crystal; symmetry; case; method; result
monoclinic Al7 N8 Sc1; #8; Pd dopant on an Al site, ordered compound, not a random alloy, Wyckoff site 2a, 4 × N at d_avg = 1.91 Å; DFT-r2SCAN; "distance from the Pd atom to its nearest neighbour, N (charge +2) 1.95 Å; displacement of the Pd atom from the lattice site (charge +2) 0.32 Å; distance from the Pd atom to its nearest neighbour, N (charge -1) 2.15 Å; displacement of the Pd atom from the lattice site (charge -1) 0.15 Å; distance from the Pd atom to its nearest neighbour, N (charge -2) 2.15 Å; displacement of the Pd atom from the lattice site (charge -2) 0.31 Å"
InN (indium mononitride); -; Pd interstitial; DD-RSH-CAM; "distance from the Pd atom to its nearest neighbour, N (charge +2) 2.26 Å; distance from the Pd atom to its nearest neighbour, N (charge +1) 1.99 Å"